Simulation summary

Crystal & Case & Theory & Remark & Result \\
\hline
gas-phase dissociative ionization e⁻ + VCp(OH) → V(OH) + Cp⁺ + 2 e⁻ & - & r²SCAN-D4//ωB97X-D3(BJ) & not checked against measurements & thermochemical onset at 0 K 12.65 eV \\
interstitial In near the a-Al$_{2}$O$_{3}$/a-InGaZn$_{4}$O$_{7}$ interface & amorphous InGaZn$_{4}$O$_{7}$ layer, 0.7 Å away from interface 2, bonded to 5 oxygen atom(s) when the charge is +3 and 5 when it is +1 & HSE06 & one site in one model; the defect moves or rebonds away from this site & net spin moment, q = +2 1 μB; length of the shortest bond formed by the In atom, with O, charge state +2 2.113 Å; q$_{IAO}$(In), charge state +2 1.15 e; peak single-atom spin from Hirshfeld population analysis, on Zn, in the +2 charge state 0.27 μB \\